ordered Hf₀.₅Zr₀.₅O₂ in Pc, Co_{Hf}, polar orthorhombic phase, alternating Hf/Zr (001) layers, charge state -2, S = 3/2, approximately C1 symmetry; DD-PBE0 on HSE06 geometries; net spin on all the Co atoms 2.75 electrons; net spin on all the Hf atoms 0.01 electrons; net spin on all the O atoms 0.23 electrons; net spin on all the Zr atoms 0.01 electrons